First-principles data

HoOCl (Pmmn)
functional: r2SCAN+rVV10
bulk modulus: 35 GPa

TiVO4 (Cmc21, No. 36)
functional: r2SCAN+rVV10
calculated band gap: 0.34 eV

CrTiCl2F4 (C2/c, No. 15)
functional: r2SCAN+U
spin polarisation of a current along its best direction: 0.0 %
largest altermagnetic splitting: 0.00 eV
mean altermagnetic splitting: 0.000 eV

CoBeSi (Pnma, No. 62)
functional: DFT (r2SCAN)
volume: 11.0 Å³/atom

Sr4MnO5 (Pmmm, No. 47)
functional: DFT (r2SCAN)
density: 5.13 g/cm³
energy above competing phases: 18 meV/atom
cohesive energy: 5.23 eV/atom
states at Fermi level: 0.11 per eV per atom

mercuric selenide (C2/c, No. 15)
functional: hybrid DFT (HSE06)
calculated band gap: 1.79 eV
measured: HgSe (F-43m): band gap = 0.0 eV (zero-gap material)

LiThTl (P63/mmc)
functional: DFT (PBE)
formation energy: -0.14 eV/atom

Ge3N4 (Cmmm)
functional: hybrid DFT (HSE06)
calculated least direct gap: 1.38 eV